First-principles data

Q: What does rev-vdW-DF2 give for a nanosheet of TaZrHf$_{2}$Se$_{8}$ (space group C2/m, #12) (number of layers: 1)?
A: The near-Fermi-level density of states (DOS, window half-width ≈ 0.2 eV) is 0.306 states/eV per atom.

Task: estimate the LDA result for the (10-10) surface of NiAs-type MgTe (space group P63/mmc) (10.9 Å film).
Answer: VBM depth below vacuum 6.06 eV

Q: What does r²SCAN give for a (001) film of FeB (about 8 Å thick)?
A: The near-Fermi-level density of states (DOS, window half-width ≈ 0.2 eV) is 0.435 states/eV per atom, the DOS spin polarization near E$_{F}$ is -41.29 % and the maximum atom-resolved spin moment is 2.446 μ_B.

Task: estimate the GGA-PBEsol result for the Pb$_{3}$SeTe$_{2}$(110) surface (space group I4/mmm, #139) (6.3 Å thick).
Answer: γ$_{surf}$ 0.17 J/m²

Q: What does rSCAN give for the hexagonal-diamond Ge(0001) surface (9.9-Å-thick slab passivated with hydrogen)?
A: The surface formation energy with respect to the bulk and H$_{2}$ molecules is 0.266 J/m².

Q: What does PET-MAD-S 1.6 (machine-learned potential) give for the (010) surface of NbTaSi2 (space group Amm2) (4.9 Å film)?
A: The γ$_{surf}$ is 2.29 J/m².

Task: estimate the GGA-PBE result for the AuCoZr$_{4}$(100) surface (space group I422, #97) (10.0 Å thick).
Answer: electron work function 3.13 eV

Q: What does optB88-vdW give for As$_{3}$N$_{5}$ (space group Imm2, #44) (remark: doubtful: it includes the strain energy of another functional's geometry)?
A: The heat of formation is 0.68 eV/atom.

Q: What does GGA-PBEsol give for the (11-20) surface of TiMoN2 (space group P-6m2) (7.1 Å film)?
A: The γ$_{surf}$ is 2.95 J/m².

Q: What does optB86b-vdW give for a sheet of monoclinic GeBiSbTe₄ (space group C2/m) (1 ML) (remark: doubtful: it includes the strain energy of another functional's geometry)?
A: The heat of formation is -0.10 eV/atom.

Q: What does r²SCAN give for a tungsten atom occupying a tantalum lattice site (site 4 of 4) in Ta$_{3}$S$_{2}$ (space group Aem2, #39) (1-in-24 replacement) (remark: doubtful: it includes the strain energy of another functional's geometry)?
A: The substitutional energy is 1.41 eV.

Task: estimate the GGA-PBEsol result for a neutral Sc-on-In antisite in ScInO3 (space group R32) (40-atom cell, from the pure elements).
Answer: E$_{f}$ -4.98 eV